Calculations on an O atom (in C12H10Co2O6; bonded to C; one of 4 alike) of reacted dicobalt hexacarbonyl tert-butylacetylene (rearranged) on Al(111) (clean surface) (coverage 0.91 per nm²) with RPBE ΔSCF on r²SCAN+rVV10 geometries (remark: its lab check passed, but had no case like this; other products may be lower) yield an O 1s binding energy (referenced to the Fermi level, calibrated to one measured line) of 532.83 eV.
Calculations on a Pt-on-B substitution (Pt_B) in Al₇BN₈ (space group Cm) (an ordered alloy) with r²SCAN (remark: this charge state isn't settled) yield a Bader charge on Pt for defect charge state q = 0 of 0.64 e and a Bader charge on Pt for defect charge state q = -1 of 0.33 e.